PBEsol ΔSCF on HSE06 geometries run on a-SiO2/a-InGaZnO4 stack (model 2), O atom (bonded to 1 Ga at 2.05 Å, 2 Zn at 2.05 to 2.13 Å and 1 In at 2.09 Å; 2.9 Å from the defect's centre; 6.2 Å into the amorphous InGaZnO4 from the interface) at an O vacancy with added F (charge +1; 3.5 Å into the amorphous InGaZnO4 from the interface) in a stack (remark: atoms' shifts narrowly missed their lab check; one small model of the interface) finished: core-level O 1s binding-energy shift (relative to the same atom without the defect) = 0.49 eV, initial-state part of the O 1s shift (relative to the same atom without the defect) = 0.47 eV, final-state (screening) part of the O 1s shift (relative to the same atom without the defect) = 0.02 eV
optB88-vdW//rev-vdW-DF2 run on reaction ZrCp2Cl2* + SiI3* → ZrCp2Cl* + SiClI3* on Si-terminated ZrSi2(021) (axes c < a < b) (remark: the same calculation in rev-vdW-DF2 missed its lab check; close to its periodic image, so may depend on the cell's size; only an estimate, as no saddle converged; the top lies below the separated reactants or products) finished: activation barrier from the separately adsorbed reactants = 0.58 eV
harmonic transition-state theory on RPBE//rev-vdW-DF2 run on the reaction Rh(acac)(cod)* → Rh(acac)* + cod* on Rh(211), acac: acetylacetonate, cod: 1,5-cyclooctadiene (remark: the barrier may be too low, as DFT didn't follow the whole path; the barrier may be far too high, as the path may not begin at the reactant's lowest pose; DFT didn't follow the whole path) finished: log10 of the forward rate constant in s⁻¹ (200 °C) = 9.7, log10 of the forward rate constant in s⁻¹ (300 °C) = 10.4, log10 of the forward rate constant in s⁻¹ (400 °C) = 10.9, log10 of the backward rate constant in s⁻¹ (300 °C, per site at unit coverages) = 1.9, log10 of the reaction probability per collision from the gas (300 °C) = -6.8
TASK run on V_Ga near the SiO2/GaN interface on the polar faces of GaN, d = 3.3 Å from interface 1 into GaN, (0001) Ga-face of GaN abutting SiO2, NN: 4 N (remark: one site in one model; not converged with the cell's size; the same calculation in HSE06 missed its lab check) finished: effective correlation energy U (charge -1) = 0.78 eV, effective correlation energy U (charge -2) = 0.56 eV
HSE06 ΔSCF on r2SCAN+rVV10 geometries run on In2O3(111) (bixbyite, clean surface), surface In atom (bonded to 5 O, and to O of the adsorbate; 1.2 Å below the adsorbate-free surface's top heavy atom; one of 2 alike) beside intact adsorbed hexafluoroacetylacetone (enol), areal coverage of 0.56 per square nanometer (remark: its lab check passed, but had no case like this) finished: core-level In 3d5/2 binding-energy shift (relative to the substrate's own line) = 0.13 eV
transition-state theory with Eckart tunneling on ωB97M-V//ωB97X-D3(BJ) run on reaction of Zr(NH2)Cl3 with NH3 to form Zr(NH2)2Cl2 and HCl in the gas phase (remark: this method missed its lab check on rates; a lower saddle may exist) finished: log10 of the reaction probability per collision (100 °C, high-pressure limit) = -15.8, log10 of the reaction probability per collision (200 °C, high-pressure limit) = -13.5, log10 of the reaction probability per collision (300 °C, high-pressure limit) = -11.9, log10 of the reaction probability per collision (400 °C, high-pressure limit) = -10.7
G0W0@ωB97X-D3(BJ)//ωB97X-D3(BJ) run on gaseous WCl5(C2H4), name: pentachloro(ethylene)tungsten (remark: not checked against measurements) finished: binding energy of occupied level 7 (counted from the highest, with levels of like energy grouped) = 13.2 eV, binding energy of occupied level 8 (counted from the highest, with levels of like energy grouped) = 13.2 eV, binding energy of occupied level 9 (counted from the highest, with levels of like energy grouped) = 13.6 eV, binding energy of occupied level 10 (counted from the highest, with levels of like energy grouped) = 13.8 eV, binding energy of occupied level 11 (counted from the highest, with levels of like energy grouped) = 14.0 eV, binding energy of occupied level 12 (counted from the highest, with levels of like energy grouped) = 14.3 eV
PBEsol on HSE06 geometries run on monoclinic HfO2, niobium replacing hafnium paired with the oxygen vacancy (Nb_Hf–V_O), charge -2, spin 1/2, on the O site with 4 Hf at a mean 2.20 Å, about C1 symmetry, nucleus: Hf with 6 O at 2.10 to 2.22 Å, 3.09 Å from the atom with the most spin (remark: hardly checked against measurements for such a metal; the isotropic part lacks core polarization) finished: isotropic ¹⁷⁷Hf hyperfine coupling a = 21.4 MHz, axial ¹⁷⁷Hf hyperfine coupling b (A∥ = a + 2b) = -2.27 MHz
r2SCAN molecular dynamics run on bare α-SiO2 (quartz) (0001), siloxane-closed, one impact of a neutral 25 eV Kr atom, incident along the normal, aimed at a point 0.1 Å from the highest Si atom, on a line that passes 1.57 Å from O at the top and 1.51 Å from O 0.1 Å below the top, slab at 0 K, depths below the host's highest atom, negative above it (remark: one trajectory, not a mean) finished: kinetic energy of the projectile (at 106.8 fs) = 0.93 eV, kinetic energy of the projectile (at 147.7 fs) = 1.06 eV
r2SCAN+rVV10 run on EtSH adsorbed on InP(100)-(2×2), ending in P dimers with one H each, molecular adsorption, coverage 0.72 nm⁻² (remark: not checked against measurements) finished: adsorption energy (negative if bound) = -0.54 eV
LC-ωPBE-D3(BJ)/SMD//B3LYP-D4 run on aqueous oxidation of the Si-H bond of Si-H on the dimer of a nine-atom cage cut from Si(100) and capped with H (a cluster model of silicon) by H2O2 with NH3, microsolvated by 3 additional waters, 1 M etchant with its components preassociated, oxidation via a stepwise route (remark: this method missed its lab check) finished: Gibbs energy of the reactant complex relative to the separated reactants (25 °C) = 26.6 kJ/mol, Gibbs energy of the first transition state relative to the separated reactants (Si-O forms, 25 °C) = 71.2 kJ/mol, Gibbs energy of the intermediate relative to the separated reactants (adduct, 25 °C) = 63.4 kJ/mol, Gibbs energy of the second transition state relative to the separated reactants (H-O forms, Si-H breaks and O-O breaks, 25 °C) = 141.2 kJ/mol, Gibbs energy of the product complex relative to the separated reactants (25 °C) = -380.4 kJ/mol
LAK on r2SCAN geometries run on amorphous In-Zn mixed oxide with a molar In-to-Zn ratio of 1:3, O atom (bonded to 1 In and 3 Zn; 3.08 Å from the defect) at an O vacancy holding one H (charge +1; as H on metal; the missing O was bonded to 1 In and 3 Zn; nearest metals Zn at 2.0 Å, Zn at 2.1 Å, In at 2.4 Å, Zn at 2.8 Å and Zn at 3.4 Å) (remark: such values missed their lab check; a learned potential made the glass) finished: quadrupole coupling C_Q of ¹⁷O = 2.80 MHz